Bi₃AsTe₃ (P2₁/m, #11) by GGA-PBEsol -> Voigt–Reuss–Hill shear modulus 17.21 GPa, VRH Young's modulus 43.63 GPa, Poisson's ratio from the Hill-averaged bulk and shear moduli 0.267, aggregate compressional wave velocity VP 2.620 km/s, speed of sound (shear waves, polycrystal) 1.477 km/s, elastic Debye temperature θD 153.1 K
Ba3In2Ge2 (Immm), (100) surface, 6.7 Å film by GGA-PBEsol -> workfunction 2.8 eV
Hf3B2Bi (P63/mmc) by TM (remark: doubtful) -> N(E) within ~0.4 eV of EF 0.412 states/eV per atom
LaAuO3 (P21/m), (100) surface, 15.3 Å film by BEEF-vdW -> computed VBM–CBM gap 1.8 eV
RbK3Te2Br8I4 (Pm) by GGA-PBEsol -> electron effective mass m* 0.49 m₀
BaZnO₂(100) surface (Pna2₁, #33), 12.6 Å film by HSE12 -> computed VBM–CBM gap 3.1 eV
Ba2Zn6In (P-3m1) by SCAN+rVV10 -> computed VBM–CBM gap 0.0 eV
double perovskite Cs₂NaFeCl₆ (Fm3̄m, #225), neutral v_Cl center, 30-atom cell by DD-r2SCANH -> computed gap between the highest occupied and lowest unoccupied levels 1.498 eV, total magnetic moment per cell 14 μ_B, maximum spin magnetic moment on a single atom 4.295 μ_B
delafossite AgInO2 (R-3m), Sc substituting for In, 1 in 7 by r²SCAN -> substitution energy -4.8 eV
Pd₃Cu (P6₃/mmc, #194) by LDA -> volume per atom 13 Å³/atom
YAg9Bi2 (P-1), neutral Ag-on-Bi antisite, 36-atom cell, from the pure elements by GGA-PBEsol -> defect formation energy 0.4 eV
LiMgH₃ (R3̄, #148), Cd_Li center, 1 in 8 by r²SCAN -> substitution energy 3.3 eV